Simulation summary

With PBE0-D3(BJ)//ωB97X-D3(BJ), we obtain for the gas-phase dissociative ionization e⁻ + Fe(CO)2(NO) → Fe(CO)(NO)⁺ + CO + 2 e⁻ (remark: not checked against measurements; a ground state's spin is unsure) a thermochemical threshold energy at 0 K of 8.62 eV. Calculations on the gas-phase ion-pair formation e⁻ + SnH2(OMe) → SnH2⁻ + OCH3⁺ (rearranged) + e⁻ with ωB97M-V//ωB97X-D3(BJ) (remark: not checked against measurements) yield a thermochemical threshold energy at 0 K of 8.16 eV.